DFT results

formula, space group, system, functional, remark, result, expt.
BiTeF, P63mc, -, DFT (r2SCAN), -, hole effective mass (harmonic mean over directions) 0.530 m_0, -
Pb2MgSnTe4, R3m, +1% biaxial strain in the (11-20) plane, hybrid DFT (HSE06), -, ε_⊥ (normal to the (11-20) plane) -0.866 %, -
BaLaCu2Ge2, P4mm, -, PET-OMAD-S (machine-learned potential), without LO-TO splitting, highest-frequency Γ mode without LO–TO splitting 198 cm⁻¹, -
Y4O, Pm-3m, on the lattice of La4O, DFT (r2SCAN), doubtful, density of states within about 0.2 eV of the Fermi energy 1.616 states/eV per atom, -
Ir3Rh, Pm-3m, -, DFT (r2SCAN), without LO-TO splitting, highest-frequency Γ mode without LO–TO splitting 212 cm⁻¹, -
LiScAlBiO6, R3, +3% uniaxial strain along [1-100], DFT (PBEsol), -, V/N 11.1 Å^3/atom, -
VRuRhZn, F-43m, -, DFT (PBEsol), -, C44 111.2 GPa; Poisson's ratio ν_H in the Hill approximation 0.322; isotropic aggregate V_P 6.126 km s⁻¹; transverse elastic wave velocity in the polycrystal 3.142 km s⁻¹; Debye temperature (elastic) 444.9 K, -
CsYLuF7, Amm2, -, DFT (PBEsol), -, calculated smallest direct gap 6.485 eV, -
SrScAg2, P4/mmm, -, hybrid DFT (HSE06), doubtful: it includes the strain energy of another functional's geometry, formation energy from the elements -0.19 eV atom⁻¹, -
ScTiB4, P6/mmm, 2 + 2 superlattice, DFT (r2SCAN), -, density of states within about 0.4 eV of the Fermi energy 0.216 states/eV per atom, -
W3MoS7O, Pm, -, PET-OMAD-S+D3(BJ) (machine-learned potential), -, V/N 15.9 Å^3/atom, -
Re2N, P63/mmc, -, hybrid DFT (HSE06), -, formation energy from the elements -0.01 eV atom⁻¹, Re2N (phase not stated): formation enthalpy 4.1 kJ/mol (298 K)
Rb2P5N, Fmmm, -, DFT (r2SCAN), -, hole effective mass (harmonic mean over directions) 0.469 m_0; maximum phonon frequency at Γ (simulation cell) 1303 cm⁻¹, -
ordered Cu5Sn0.5Ge0.5, C2/m, at 6 GPa, DFT (LDA), -, density of states within about 0.4 eV of the Fermi energy 0.269 states/eV per atom, -
KNaCdO2, C2/m, -, MACE-MPA-0 (machine-learned potential), -, Hill shear modulus 20.54 GPa; Hill Young's modulus E_H 51.85 GPa; Poisson's ratio ν_H in the Hill approximation 0.262; isotropic aggregate V_P 4.091 km s⁻¹; transverse elastic wave velocity in the polycrystal 2.323 km s⁻¹; Debye temperature (elastic) 293.3 K, -
Ni2PdO4, Cmmm, -, r²SCAN+rVV10, not the ground state, formation energy from the elements -0.87 eV atom⁻¹, -
AgCs2AlF6, Fm-3m, -, DFT (PBEsol), without LO-TO splitting, highest-frequency Γ mode without LO–TO splitting 524 cm⁻¹, -
BaYZnAg3, Cc, -, PET-OMat-S (machine-learned potential), -, maximum phonon frequency at Γ (simulation cell) 156.8 cm⁻¹, -
niobium diphosphide, C2/m, +1% biaxial strain in the (001) plane, SCAN+rVV10, -, V/N 16.1 Å^3/atom, -
Ag2Bi2O2SSe, P4mm, -, rVV10, -, hole effective mass (harmonic mean over directions) 0.467 m_0, -
CaAg2Te2, P-3m1, -, MS2, -, electron band mass 0.14 m_0, -
VAg2, Cmcm, -, DFT (PBEsol), not the ground state, lowest Γ-point phonon frequency excluding acoustic modes (imaginary reported as negative) 88.35 cm⁻¹, -
CsCl2, I4/mmm, -, r²SCAN+D4, -, static k value 9.2, -
MnRh2Al3, P4/mmm, +1% biaxial strain in the (110) plane, DFT (PBEsol), -, calculated E_g 0.00 eV, -
BaSr2SnC, P4/mmm, -, MACE-MPA-0 (machine-learned potential), doubtful: it relaxed to a cell whose proportions differ from the given one's by over 8%; without LO-TO splitting, highest-frequency Γ mode without LO–TO splitting 211 cm⁻¹, -
Au3AsTe4, I-42m, +0.75% biaxial strain in the (001) plane, r²SCAN+D4, -, V/N 30.4 Å^3/atom, -
VRuCoSi3, R3m, -2% biaxial strain in the (0001) plane, N12, -, density of states within about 0.2 eV of the Fermi energy 0.611 states/eV per atom; strain energy 9.498 meV atom⁻¹; mean biaxial stress (tension positive) -5.759 GPa, -
half-Heusler ZrIrSb, -, -2.4% biaxial strain in the (001) plane, DFT (r2SCAN), -, V/N 20.6 Å^3/atom, -
PtRh3, P4/mmm, -, DFT (PBEsol), -, V/N 13.9 Å^3/atom, -
NdNiSi3, I4mm, -, SevenNet-0 (machine-learned potential), -, bulk elastic modulus 111 GPa, -
Cu2BiAlOSe3, P1, -, hybrid DFT (HSE06), -, calculated smallest direct gap 1.746 eV; hole effective mass (harmonic mean over directions) 1.039 m_0, -
Cs2Na2HgAs2, R-3m, -, DFT (PBEsol), -, electron band mass 0.27 m_0, -